Crystal & Case & Functional & Remark & Charge state at the electrode's Fermi level [e] & Number of Bader electrons that the electrode gains from the defect & Bader charge of the H atom [e] \\
\hline
H_i in an m-HfO$_{2}$(010) stack between TiN(001) electrodes with 3.7 O/nm² in excess & sheet concentration of 9.4×10¹³ cm⁻² in monoclinic-phase HfO$_{2}$, located 10.9 Å from the electrode's outer atomic plane at interface 1 & LAK & one site in one model & 1 & 0.59 & 0.59 \\